Task: estimate the GGA-PBEsol result for hexagonal Co2Li [P63/mmc] (FM).
Answer: magnetic moment 1.0 μB per atom

Q: What does GGA-PBEsol give for cubic manganese gallium nitride [Pm-3m] (+1.6% (001) biaxial strain, out-of-plane dimension fixed)?
A: The magnetic moment is 0.6 μB per atom.